Simulation summary

According to SOGGA, Fe2NiZnP [P4/mmm] (remark: not the ground state) has an elastic constant C13 of 30.97 GPa, an elastic constant C33 of 355.4 GPa, an elastic constant C44 of 3.16 GPa, a largest spin moment on one atom of 1.956 μB and a Poisson's ratio (Hill average) of 0.384.
At the r²SCAN level, Sr2CaMgCl8 [Cmmm] ((100)-plane biaxial strain: +1%) shows a volume of 29.5 Å³ per atom.
At the r²SCAN level, La3Ni2S6 [I4/mmm] shows a volume of 22.0 Å³ per atom.
According to TASK, GeFBr [P2_1/m] (remark: doubtful) has a hole mass (harmonic mean over directions) of 0.594 m_e.
At the HSE06 level, Ti2Cr [I4/mmm] shows a calculated band gap of 0.00 eV.
According to r²SCAN, vanadia [Pbam] (shear strain of +3% between the [010] and [001] directions) has an energy relative to the unstrained cell of 1.415 meV/atom and a shear stress of 1.120 GPa.
According to MACE-MPA-0 (machine-learned potential), Sr2SnO4 [Fddd] has a volume of 18.1 Å³ per atom.
According to r²SCAN, Sr2Ni3 [P-3m1] has a calculated band gap of 0.00 eV.
According to r²SCAN, MgPbSnTe3 [P3m1] ([0001] axis strained uniaxially by +1.5%) has a calculated smallest direct gap of 0.921 eV.
At the HSE06 level, Si3Ge5 [R3m] ((0001)-plane biaxial strain: +1.5%) shows a calculated band gap of 0.94 eV.
According to HSE06, GeSi7 [R-3m] ((0001)-plane biaxial strain: +1.6%) has a density of states within about 0.2 eV of the Fermi level of 0.376 states/eV per atom, an energy relative to the unstrained cell of 5.613 meV/atom and a mean in-plane stress, positive in tension of 2.458 GPa.
At the r2SCAN+D3(BJ) level, C12H8AuN5O3 [C2] shows a volume of 11.3 Å³ per atom.
At the PET-OMat-S (machine-learned potential) level, CaIn2Se4 [P-42m] shows a volume of 33.3 Å³ per atom.
According to r²SCAN, HfTi2PdNi3P4 [Pm] (under an applied pressure of 4 GPa) has a longest distance from Ni to its first shell of neighbours of 2.866 Å and a change in volume of -2.228 %.
At the PET-OMAD-S (machine-learned potential) level, Pb4SSe2Te [F222] ((110)-plane biaxial strain: +1.5%) shows a volume of 29.7 Å³ per atom.
At the optB88-vdW level, 6H-silicon carbide [P6_3mc] (shear strain of +2.25% between the [1-100] and [11-20] directions) shows a hole mass (harmonic mean over directions) of 0.715 m_e. In the lab, SiC (6H, P63mc) shows a hole mass of 1 m_e (p-type, Hall measurements).